Formula & Space group & Case & Functional & Remark & Result \\
\hline
molybdenum & Im-3m, no. 229 & under (110)[1-11] shear, all other stress components relaxed & r2SCAN & this method missed its lab check & ideal shear strength τ_max (first peak of true stress vs. strain) 16.4 GPa; τ_ideal/G 0.122 \\
elemental silicon & Fd-3m, no. 227 & (111)[11-2] shear superimposed on a constant hydrostatic tensile stress of 2 GPa, other stress components relaxed, stress and strain relative to the hydrostatic state & RPBE & not checked against measurements & ideal shear strength τ_max (first peak of true stress vs. strain) 8.10 GPa; γ_eng at τ_peak 31.5 % \\
gallium(III) nitride & P63mc, no. 186 & ordered alloy with In substituting for 1 of 6 Ga atoms, hexagonal wurtzite, P31m-symmetric Ga5InN6 cell with no net charge, shear deformation in the (10-10)[-12-10] system, otherwise stress-free & RPBE & not checked against measurements; earlier instabilities weren't tested & ideal shear strength τ_max (first peak of true stress vs. strain) 16.1 GPa; γ_eng at τ_peak 28 %; ideal shear strength change (τ_alloy − τ_host)/τ_host -13.5 % \\
AlN & P63mc & wurtzite structure, in shear on (11-22) along [11-2-3], other stresses relaxed & PBEsol & the same calculation in r2SCAN missed its lab check & ideal shear strength τ_max (first peak of true stress vs. strain) 11.7 GPa \\
Rh & Fm-3m & in shear on (111) along [1-10], other stresses relaxed & r2SCAN & this method missed its lab check & ideal shear strength τ_max (first peak of true stress vs. strain) 14.1 GPa; τ_ideal/G 0.097 \\
tungsten silicide & I4/mmm, no. 139 & C11b phase, sheared on the (110) plane in the [1-11] direction at a fixed hydrostatic pressure of −2 GPa, remaining stresses relaxed, stress and strain measured from the hydrostatically loaded crystal & RPBE & not checked against measurements & ideal shear strength τ_max (first peak of true stress vs. strain) 25.4 GPa; γ_eng at τ_peak 24.5 % \\
Ti & P63/mmc & in shear on (0001) along [2-1-10], other stresses relaxed & PBEsol & the same calculation in r2SCAN missed its lab check; in r2SCAN the structure is unstable, or nearly so, even before it's strained; sensitive to the electronic smearing; earlier instabilities weren't tested & ideal shear strength τ_max (first peak of true stress vs. strain) 5.11 GPa \\
LN & R3c, no. 161 & LiNbO3 prototype, fully relaxed shear in the (01-12)[0-111] slip system & HSE06 on r2SCAN geometries & the same calculation in r2SCAN missed its lab check & theoretical shear strength estimated at the r2SCAN peak-stress strain 9.54 GPa \\
Cu & Fm-3m & in shear on (110) along [1-10], other stresses relaxed & r2SCAN & this method missed its lab check & ideal shear strength τ_max (first peak of true stress vs. strain) 2.49 GPa; τ_ideal/G 0.085 \\
tantalum trialuminide & I4/mmm, no. 139 & D022 structure, in shear on (010) along [100], other stresses relaxed & RPBE & the same calculation in r2SCAN missed its lab check & ideal shear strength τ_max (first peak of true stress vs. strain) 20.9 GPa \\
boron nitride & F-43m, no. 216 & under (111)[1-10] shear, all other stress components relaxed & HSE06 on r2SCAN geometries & the same calculation in r2SCAN missed its lab check & theoretical shear strength estimated at the r2SCAN peak-stress strain 80.0 GPa \\
hafnium dioxide & P21/c, no. 14 & baddeleyite structure, a < b < c, β = 100°, (101)[010] shear, all other stress components relaxed & r2SCAN & this method missed its lab check & ideal shear strength τ_max (first peak of true stress vs. strain) 12.8 GPa; τ_ideal/G 0.120 \\
zirconium oxide & P42/nmc, no. 137 & tetragonal structure, in shear on (010) along [001], other stresses relaxed & r2SCAN & this method missed its lab check & ideal shear strength τ_max (first peak of true stress vs. strain) 0.83 GPa; τ_ideal/G 0.030 \\
AlAs & F-43m & in shear on (111) along [1-10], other stresses relaxed & r2SCAN & this method missed its lab check & ideal shear strength τ_max (first peak of true stress vs. strain) 7.64 GPa; τ_ideal/G 0.209 \\
titanium disilicide & Fddd, no. 70 & C54 phase, b < a < c, (011)[0-11] shear, all other stress components relaxed & r2SCAN & this method missed its lab check & ideal shear strength τ_max (first peak of true stress vs. strain) 21.0 GPa; τ_ideal/G 0.149 \\
tantalum mononitride & Fm-3m, no. 225 & under (001)[110] shear, all other stress components relaxed & r2SCAN & this method missed its lab check; in r2SCAN the structure is unstable, or nearly so, even before it's strained; another distortion may set in much earlier; earlier instabilities weren't tested & ideal shear strength τ_max (first peak of true stress vs. strain) 26.7 GPa; τ_ideal/G 0.590 \\
W & Im-3m & under a constant hydrostatic pressure of 4 GPa, in shear on (112) along [-1-11], other stresses relaxed, stress and strain counted from the hydrostatic state & r2SCAN & not checked against measurements & ideal shear strength τ_max (first peak of true stress vs. strain) 19.6 GPa; γ_eng at τ_peak 17.5 % \\
aluminium oxide & R-3c, no. 167 & corundum structure, (01-12)[01-1-1] shear, all other stress components relaxed & PBEsol & the same calculation in r2SCAN missed its lab check & ideal shear strength τ_max (first peak of true stress vs. strain) 35.6 GPa \\
elemental iron & Im-3m, no. 229 & under (110)[1-11] shear, all other stress components relaxed & RPBE & the same calculation in PBEsol missed its lab check; functionals differ widely for this metal & ideal shear strength τ_max (first peak of true stress vs. strain) 6.19 GPa \\
aluminium & Fm-3m, no. 225 & under (110)[1-10] shear, all other stress components relaxed & PBEsol & the same calculation in r2SCAN missed its lab check; in r2SCAN an instability sets in before the peak & ideal shear strength τ_max (first peak of true stress vs. strain) 5.30 GPa \\
CeO2 & Fm-3m & fluorite-type structure, in shear on (111) along [11-2], other stresses relaxed & r2SCAN & this method missed its lab check; in r2SCAN an instability sets in before the peak & ideal shear strength τ_max (first peak of true stress vs. strain) 16.5 GPa; τ_ideal/G 0.186 \\
cadmium(II) telluride & F-43m, no. 216 & under (111)[1-10] shear, all other stress components relaxed & RPBE & the same calculation in r2SCAN missed its lab check & ideal shear strength τ_max (first peak of true stress vs. strain) 2.29 GPa \\
gold & Fm-3m, no. 225 & under (111)[11-2] shear, all other stress components relaxed & RPBE & the same calculation in r2SCAN missed its lab check; so low a stress is rough, and there may be a later peak & ideal shear strength τ_max (first peak of true stress vs. strain) 0.51 GPa \\
tungsten monocarbide & P-6m2, no. 187 & WC prototype, fully relaxed shear in the (0001)[1-100] slip system & PBEsol & the same calculation in r2SCAN missed its lab check & ideal shear strength τ_max (first peak of true stress vs. strain) 36.9 GPa \\